{"formula": "tin disulfide", "sg": "Fd-3m", "xc": "hybrid DFT (HSE06)", "lattice constant a [Å]": 10.42, "ρ [g cm⁻³]": 4.289, "mean distance to the closest neighbouring atom [Å]": 2.567, "experiment": "SnS2 (P-3m1): density 4.49 g/cm³"}
{"formula": "α-titanium", "xc": "DFT (r2SCAN)", "lattice constant a [Å]": 2.936, "c [Å]": 4.635, "ρ [g cm⁻³]": 4.595, "mean distance to the closest neighbouring atom [Å]": 2.871, "minimum first-shell distance around Ti [Å]": 2.871, "longest Ti–X distance (X = first-shell neighbor) [Å]": 2.936, "experiment": "a = 2.95, c = 4.683 Å (α, hcp, commercially pure), density 4.508 g/cm³ (α (hcp), 298 K)"}